Computed values

formula	space group	case	method	remark	result
(101)-oriented alpha-cristobalite SiO<sub>2</sub> with 4.9 Q3 Si-OH surface sites per nm²	-	band of the O-H stretch of weakly hydrogen-bonded OH bonded to Si (one mode per cell) at the reacting site after the step O-SiMe3* + AlMe2(OiPr) → O-AlMe(OiPr)* + SiMe4 (earlier: SiMe3(NMe2) binds at O-H and loses NMe2 as HNMe2), simulation cell of 1.6 nm²	r2SCAN+rVV10	such values missed their lab check in r2SCAN+rVV10; the product may have lower forms	harmonic wavenumber 3648 cm⁻¹; harmonic wavenumber ν̃ of the deuterated analogue (D instead of H) 2658 cm⁻¹
cubic gallium monoarsenide	-	N-Te pair (N<sub>As</sub>–Te<sub>As</sub>), charge +1, Cs symmetry, local vibrational mode: the 2nd highest of 3	RPBE at r2SCAN's lattice	-	vibrational wavenumber in the harmonic approximation using a cell with 64 sites and a single k point 447 cm⁻¹
hydroxylated m-HfO<sub>2</sub>(001) with 7.6 bridging OH/nm²	-	gain peak (mostly the O-H stretch of hydrogen-bonded OH bonded to two Hf; the higher in wavenumber of 2 such) in the infrared difference spectrum (after less before, reacting groups only, field normal to the surface, 20 cm-1 line width) of the step O-H* + (O)2HfCl2* → (O)3HfCl* + HCl (earlier: HfCl4 binds at O-H and loses Cl as HCl, then the grafted group loses Cl as HCl to another O-H; one surface proton had also moved), simulation cell of 1.1 nm²	r2SCAN+rVV10	such values missed their lab check in r2SCAN+rVV10; the product may have lower forms	harmonic wavenumber 3487 cm⁻¹
wurtzite gallium mononitride	P6<sub>3</sub>mc	As-P pair (As<sub>N</sub>–P<sub>N</sub>), charge +1, C1 symmetry, local vibrational mode: the 2nd highest of 3, in a phonon gap	r²SCAN	its lab check passed, but had no case like this	harmonic wavenumber 469 cm⁻¹
pristine Rh(111) slab	-	band of the antisymmetric Ti-Cl stretch of Cl bonded to Rh and Ti (one mode per cell) at the reacting site before the step TiCl3* → TiCl2* + Cl* (earlier: TiCl4 dissociates at its bond to Cl), simulation cell of 1.0 nm²	PBEsol	such values missed their lab check in r2SCAN+rVV10	harmonic wavenumber 367 cm⁻¹
β-Si<sub>3</sub>N<sub>4</sub>(0001) with NH<sub>2</sub> and NH coverages of 6.0 and 6.0 nm⁻²	-	band of the symmetric Si-N stretch of N bonded to Hf and two Si (one mode per cell) at the reacting site after the step N-HfCl(NH2)2* + NH3 → N-Hf(NH2)3* + HCl (earlier: HfCl4 binds at N-H and loses Cl as HCl, then NH3 replaces the grafted group's Cl with NH2, releasing HCl (twice)), simulation cell of 1.5 nm²	PBEsol	such values missed their lab check in r2SCAN+rVV10; the product may have lower forms; less sure, as it couples to atoms that were held	harmonic wavenumber 815 cm⁻¹
pristine Mo(110) slab	-	band of the symmetric Mo-O stretch of O bonded to C and two Mo (2 modes per cell) at the reacting site after the step Ru(dmbd)(CO)3 → Ru(dmbd)(CO)2* + CO* (dmbd = 2,3-dimethylbutadiene), simulation cell of 1.1 nm²	r2SCAN+rVV10	such values missed their lab check in r2SCAN+rVV10; the product may have lower forms	intensity-weighted centroid of the harmonic frequencies 361 cm⁻¹; harmonic wavenumber ν̃ of the deuterated analogue (D instead of H) 361 cm⁻¹
bixbyite diindium trioxide	-	C-Sn pair (C<sub>O</sub>–Sn<sub>In</sub>), charge 0, C1 symmetry, local vibrational mode: the only one	PBEsol at r2SCAN's lattice	its lab check passed, but had no case like this	harmonic wavenumber 713 cm⁻¹
hydroxyl-terminated α-Al<sub>2</sub>O<sub>3</sub>(0001) (15.3 μ-OH/nm²)	-	band of the bend of OH bonded to two Al and Zn (the 2nd highest in wavenumber of 3 such; one mode per cell) at the reacting site after the step O-SiMe3* + ZnEt2 → O-ZnEt* + SiMe3Et (earlier: SiMe3(NMe2) binds at O-H and loses NMe2 as HNMe2), simulation cell of 1.4 nm²	PBEsol	such values missed their lab check in r2SCAN+rVV10; another conformer than in r2SCAN+rVV10; the product may have lower forms	harmonic wavenumber 1015 cm⁻¹
Ru(0001), with a quarter layer of O in hcp hollows (2×2)	-	band of the Ru-O stretch of O bonded to three Ru and Ti (the higher in wavenumber of 2 such; one mode per cell) at the reacting site after the step Ti(NMe2)4 → Ti(NMe2)3* + NMe2*, 1.0 nm² cell	r2SCAN+rVV10	such values missed their lab check in r2SCAN+rVV10; the product may have lower forms	harmonic wavenumber 478 cm⁻¹; harmonic wavenumber ν̃ of the deuterated analogue (D instead of H) 475 cm⁻¹
anatase (001) surface of TiO<sub>2</sub>, hydroxylated with 4.7 terminal OH per nm²	-	band of the bend of OH bonded to Ti (mixed with the Ti-O stretch of OH bonded to Ti; the 2nd highest in wavenumber of 4 such; 2 modes per cell), simulation cell of 1.3 nm²	rev-vdW-DF2	such values missed their lab check in r2SCAN+rVV10; the real surface's full reconstruction is left out	intensity-weighted centroid of the harmonic frequencies 878 cm⁻¹
otherwise hydrogen-terminated Si(110) surface	-	band of the Si-H stretch of SiH bonded to three Si (mixed with the As-H stretch of AsH2 bonded to Ge; 2 modes per cell) at the reacting site after the step AsH3(g) → AsH2* + H* (at two bonded surface atoms (bare Ge and bare Ge)), simulation cell of 1.3 nm²	PBEsol	the product may have lower forms	intensity-weighted centroid of the harmonic frequencies 2090 cm⁻¹
4H-SiC	P63mc	Sc on Si's site next to interstitial O, 4H polytype, charge -1, Cs symmetry, local vibrational mode: the 2nd highest of 3, mostly of atoms other than the defect's O	r²SCAN	may lie within the host's longitudinal optical band	harmonic wavenumber 1007 cm⁻¹; harmonic wavenumber for ¹²C → ¹³C isotopic substitution at a site 1.41 Å from the O atom of the defect 980 cm⁻¹
germanium-I	-	C–vacancy pair (C<sub>Ge</sub>–v<sub>Ge</sub>), at the measured lattice, charge -2, C3v symmetry, local vibrational mode: the only one, 2-fold degenerate	PBEsol	-	vibrational wavenumber in the harmonic approximation using a cell with 64 sites and a single k point 612 cm⁻¹
pristine Ir(111) slab	-	band of the C-H stretch of CH3 bonded to N (the lower in wavenumber of 2 such; 3 modes per cell) at the reacting site after the step Ti(NMe2)4 → Ti(NMe2)3* + NMe2*, simulation cell of 1.0 nm²	PBEsol	such values missed their lab check in r2SCAN+rVV10; the product may have lower forms	intensity-weighted centroid of the harmonic frequencies 2766 cm⁻¹
hafnon (hafnium(IV) silicate)	-	P-Ti pair (P<sub>Si</sub>–Ti<sub>Hf</sub>), charge +1, C2v symmetry, local vibrational mode: the only one	RPBE at r2SCAN's lattice	its lab check passed, but had no case like this; may lie within the host's longitudinal optical band	harmonic wavenumber 1122 cm⁻¹